First-principles data

At the r2SCAN level, In3GaBi4 (R-3m) shows a theoretical band gap of 0.00 eV.
At the HSE06 level, B2SbAs (Cm) (Cm order with 56% unlike pairs) shows a theoretical band gap of 1.31 eV.